The (01$\bar{1}$) face of triclinic C$_{14}$H$_{18}$Cu$_{2}$N$_{2}$O$_{14}$ (P$\bar{1}$) (H (out of HO) termination above HO, 2 H, 2 H, O (out of HO) and H) was studied in r2SCAN+rVV10, where its specific surface energy equals 0.2 J/m2.

The (10$\bar{1}$2) face of trigonal Li$_{2}$CeP$_{2}$ (P$\bar{3}$m1) (P termination above Li) was studied in r²SCAN, where its specific surface energy equals 0.7 J/m2.

The (001) face of tetragonal Ca$_{3}$Cu$_{2}$O$_{4}$Br$_{2}$ (I4/mmm) (Br termination above Ca) was studied in r2SCAN+rVV10, where its specific surface energy equals 0.1 J/m2.

Within r2SCAN+U, the (110) face of normal spinel MnGa$_{2}$O$_{4}$ (half a plane of Ga termination above O) is found to have a specific surface energy of 2.0 J/m2.